First-principles data

intermetallic V$_4$W$_4$Mo (space group I4/mmm, No. 139) | DFT (r2SCAN) | resistivity times mean free path along worst axis 8.80 ×10⁻¹⁶ Ω m²